Calculated properties

Calculations on RbBCl3 (Pnnm) with r²SCAN+rVV10 yield a nearest neighbours (B–B) of 1.70 Å, a nearest neighbours (B–Cl) of 1.90 Å and a nearest neighbours (Rb–Cl) of 3.38 Å. With r²SCAN+rVV10, we obtain for HfGeSe3 (Pnma) a nearest neighbours (Ge–Se) of 2.56 Å and a nearest neighbours (Hf–Se) of 2.64 Å. Calculations on La3Mg2Sb6 (C2/m) with r²SCAN+rVV10 yield a nearest neighbours (Mg–Sb) of 2.79 Å, a nearest neighbours (Sb–Sb) of 3.11 Å and a nearest neighbours (La–Sb) of 3.29 Å. Calculations on RhNiCrMo (Pmmm) with r2SCAN meta-GGA yield a nearest neighbours (Mo–Cr) of 2.61 Å and a nearest neighbours (Ni–Rh) of 2.61 Å. With r2SCAN meta-GGA, we obtain for Ti3Mn2Ga3 (P-62m) a nearest neighbours (Ti–Mn) of 2.57 Å and a nearest neighbours (Mn–Ga) of 2.61 Å. Calculations on TaO2F5 (Imm2) with r²SCAN+rVV10 yield a nearest neighbours (O–O) of 1.21 Å and a nearest neighbours (Ta–F) of 1.86 Å. Calculations on ScHfPt4Al2 (P-6m2) with r2SCAN meta-GGA yield a nearest neighbours (Pt–Al) of 2.55 Å, a nearest neighbours (Hf–Pt) of 2.82 Å and a nearest neighbours (Sc–Pt) of 2.83 Å. Calculations on HgCu2Ba4Tl2O10 (I4/mmm) with r2SCAN meta-GGA yield a nearest neighbours (Cu–O) of 1.94 Å, a nearest neighbours (Hg–O) of 1.98 Å, a nearest neighbours (Tl–O) of 1.99 Å and a nearest neighbours (Ba–O) of 2.71 Å.